Computed values

crystal  symmetry  system  functional  DOS near E_F (about ±0.4 eV) [states/eV per atom]
Cu6GeSe8Ti  I-4m2, no. 119  P substituting for Se (next to 3 Cu and 1 Ti), 1 of 16 replaced  HSEsol  0.454
L12 TaRh3  Pm-3m  Pb substituting for Rh, 1 in 24  PBEsol  0.564